DFT results

r²SCAN shifted to the HSE06 gap gives the calcium iron nitride Ca2FeN2 [C2/m, monoclinic] an index of refraction at 589 nm for light polarized perpendicular to the ab-plane of 3.25, a n (E ∥ a, λ = 589 nm) of 3.50 and a refractive index nb at 589 nm of 3.54.
r²SCAN+rVV10 shifted to the HSE06 gap predicts that C15H14N4O5 [P-1, triclinic] has a principal refractive index at 589 nm (axis inclined 23° to c) of 1.55, a refractive index at 589 nm in a direction 36° from the a axis of 1.87 and a refractive index at 589 nm for light polarized at 32° to b of 2.18.
r²SCAN+rVV10 shifted to the HSE06 gap gives the potassium samarium neptunium selenide K2Sm2NpSe6 [C2/m, monoclinic] an index of refraction at 589 nm for light polarized perpendicular to the ab-plane of 2.22, a n (E ∥ a, λ = 589 nm) of 2.51 and a refractive index nb at 589 nm of 2.51.
r²SCAN shifted to the HSE06 gap gives Cd3O2(SO4) [P-1] a refractive index at 589 nm for light polarized at 26° to b of 1.84, a refractive index at 589 nm in a direction 20° from the a axis of 1.84 and a principal refractive index at 589 nm (axis inclined 30° to c) of 1.86.